According to r²SCAN+rVV10, silicon dicarbodiimide (P-4) has an energy of formation of -0.2 eV per atom.
According to r²SCAN, Li<sub>5</sub>VB<sub>4</sub> (R-3m) has an energy of formation of -0.3 eV per atom.
According to r²SCAN+rVV10, Pb2(BO3)Br (P321) has an energy of formation of -1.8 eV per atom.
According to r²SCAN+rVV10, BaSrTh<sub>2</sub>N<sub>4</sub> (R-3m) has an energy of formation of -1.5 eV per atom.
At the r²SCAN level, Mg<sub>4</sub>PdAg<sub>2</sub>Bi (P4/mmm) shows an energy of formation of -0.3 eV per atom.
At the r²SCAN+rVV10 level, Ti<sub>3</sub>AuO (Pm-3m) shows an energy of formation of -1.4 eV per atom.
At the r²SCAN+rVV10 level, Rb<sub>2</sub>HfI<sub>6</sub> (P2<sub>1</sub>/c) shows an energy of formation of -1.4 eV per atom.
According to r²SCAN+rVV10, RbBaAs (P6<sub>3</sub>/mmc) has an energy of formation of -1.0 eV per atom.
At the vdW-DF3-opt2 level, NbTe2 (C2/m) shows an energy of formation of -0.4 eV per atom.
At the r²SCAN+rVV10 level, In<sub>2</sub>SiF<sub>6</sub> (C2/m) shows an energy of formation of -2.8 eV per atom.
According to r²SCAN+rVV10, Na2TiAs2 (Ibam) has an energy of formation of -0.7 eV per atom.
At the PBEsol level, LaAgNb<sub>4</sub>O<sub>12</sub> (P2) shows an energy of formation of -2.7 eV per atom.
According to r²SCAN, TlCuCdSe<sub>2</sub> (I-4m2) has an energy of formation of -0.4 eV per atom.
According to r²SCAN+rVV10, Ga<sub>7</sub>Sb<sub>5</sub>Se<sub>2</sub>I<sub>2</sub> (Imm2) has an energy of formation of -0.3 eV per atom.
At the rev-vdW-DF2 level, bismuth monobromide (C2/m) shows an energy of formation of -0.5 eV per atom.
According to r²SCAN, SrTe<sub>2</sub>O<sub>6</sub> (P3) has an energy of formation of -1.6 eV per atom.
At the r²SCAN level, Mo<sub>3</sub>ZnGa<sub>2</sub>B<sub>3</sub> (Cmcm) shows an energy of formation of -0.3 eV per atom.
At the r²SCAN level, ScZrGaN (P63mc) shows an energy of formation of -1.3 eV per atom.
At the r²SCAN level, Ba<sub>6</sub>CdSn<sub>3</sub>Nb<sub>2</sub>O<sub>18</sub> (I4/m) shows an energy of formation of -2.7 eV per atom.
According to optB86b-vdW, Li<sub>4</sub>AgI (R-3m) has an energy of formation of -0.4 eV per atom.
At the r²SCAN+rVV10 level, HgZn<sub>3</sub>O<sub>4</sub> (P2<sub>1</sub>) shows an energy of formation of -1.3 eV per atom.
At the r²SCAN+rVV10 level, TlBaScBr<sub>6</sub> (Pc) shows an energy of formation of -1.9 eV per atom.
At the r²SCAN level, LiRuGa2 (Fm-3m) shows an energy of formation of -0.4 eV per atom.
According to r²SCAN, Ag<sub>3</sub>NbS<sub>4</sub> (P-43m) has an energy of formation of -0.6 eV per atom.